Formula; Symmetry; Case; Method; Remark; Bulk modulus [GPa]
Co2NiCuAl4; Amm2; -; PET-OMat-S (machine-learned potential); -; 154
Sr2LaTaO6; R-3; -; SevenNet-l3i5 (machine-learned potential); -; 116
BeMnS2; I-42d; -; SevenNet-0 (machine-learned potential); -; 76
Ti2Rh4NiPd; Cmmm; -; PET-OMat-S (machine-learned potential); -; 210
RbAgSiBr6; P312; -; r²SCAN; -; 14
Zr5Fe; C2/m; -; EAM (force field); -; 109
Sc4FePt; P4/mmm; -; PET-OMat-S (machine-learned potential); -; 66
CuAu-ordered InGaP2; -; -; r²SCAN; -; 77
Zn3SeTe2; I-4m2; -; PBEsol; -; 55
Sc2FeAl4Ge2; I4/mmm; -; MACE-MPA-0 (machine-learned potential); -; 98
TaAg2; Immm; -; PET-OMat-S (machine-learned potential); -; 137
RbBeAs; P63/mmc; on the lattice of RbBeP; r²SCAN; -; 58
Ba2Pd6GaAs; R-3m; -; PET-OMat-S (machine-learned potential); -; 77
YRhC; P42/mmc; on the lattice of YCoC; PET-OMat-S (machine-learned potential); -; 205
KMg4PAs2; P4/mmm; -; PBEsol; -; 29
Mn3Pt5; P2/m; -; PET-OMat-S (machine-learned potential); -; 172
Ba2CoAgN2; Pmmm; -; PET-OMat-S (machine-learned potential); -; 72
Ti2Co2Cu2GaAl; P-4m2; -; SevenNet-l3i5 (machine-learned potential); doubtful: it relaxed to a cell whose proportions differ from the given one's by over 8%; 148
YGaN2; P3m1; on the lattice of InGaN2; PET-OMAD-S (machine-learned potential); -; 179
Hf2AuAl; I4/mmm; -; PBEsol; -; 137
Ba2AuNiSb2; P-6m2; -; PBEsol; -; 55
SrMg2Ag2; I4/mmm; -; PET-OMat-S (machine-learned potential); -; 37
Y4SeS2; R-3m; -; PBEsol; -; 78
Fe5Al4Ge; P4/mmm; -; PBEsol; -; 196